Simulation summary

| Crystal | Space group | Case | Theory | Remark | Surface energy [J/m2] |
|---|---|---|---|---|---|
| Cs3Hf3Ge3SbO16(11-20) slab | R3m | - | DFT-r2SCAN | perhaps lowered by a distortion | 1.09 |
| ordered Ta0.5Nb0.5Co3(110) slab | Fm-3m | - | DFT-r2SCAN | - | 2.80 |
| Ba4CaSb3O12(411) slab | Im-3m | - | DFT-r2SCAN | - | 0.74 |
| (SF3)(BF4) | R3m | (01-15)-oriented surface | r²SCAN+rVV10 | - | 0.16 |
| Li6Mg2ZnSi3Te12(105) slab | I-4 | - | DFT-r2SCAN | may be polar | 0.39 |
| BaHg5 | P6/mmm | (10-10) surface | DFT-PBEsol | - | 0.47 |
| RhPdAl2(221) slab | Fm-3m | - | DFT-PBEsol | - | 1.72 |
| SeO2 | P212121 | (120) surface | r²SCAN+rVV10 | - | 0.38 |
| Cs4Dy3BiSe2S6 | R-3m | (01-12) surface | DFT-r2SCAN | - | 0.31 |
| PtSc6N4(001) slab | I4/mmm | - | DFT-r2SCAN | - | 1.40 |
| Gd2Mn2Ni5Cu3(010) slab | Cmcm | - | DFT-r2SCAN | - | 1.72 |
| YTe3 | I41/amd | (001) surface | r²SCAN+rVV10 | - | 0.19 |
| AgTaO3(10-14) slab | R-3c | - | DFT-r2SCAN | - | 1.00 |
| Os2TiAl | Fm-3m | (210) surface | DFT-PBEsol | - | 3.07 |
| RhPO4(111) slab | Cmcm | - | DFT-r2SCAN | - | 1.34 |
| Tc5Si3(10-10) slab | P63/mcm | - | DFT-r2SCAN | - | 2.31 |